α-cristobalite SiO2(101) slab bearing 4.9 single silanols (≡Si-OH) per square nanometer of surface, those unreacted O-H bonds that were held in place (3 per cell) around the step O-Ru(C5H5)(CO)2* + H2O → O-Ru(OH)(CO)2* + CpH (earlier: RuCpEt(CO)2 binds at O-H and loses Et as C2H6), 1.6 nm² per periodic cell
functional: finite-field PBEsol
remark: not checked against measurements; each bond is taken as a local mode
total IR absorption intensity of these bonds' stretches in the step's initial state (E-field along the surface normal): 19 km/mol

Si(001)-(2×1):H surface (termination intact outside the sites involved), those unreacted Si-H bonds that were held in place (14 per cell) around the step Cl* + H* → HCl(g) (with one atom from each of two neighbouring top atoms that aren't dimerised (SiH-Cl and SiH-H); each site atom also has an outer H), 2.4 nm² per periodic cell
functional: finite-field PBEsol
remark: not checked against measurements; the product may have lower forms; each bond is taken as a local mode
total IR intensity of their stretching modes after the reaction step (electric field normal to the surface): 188 km/mol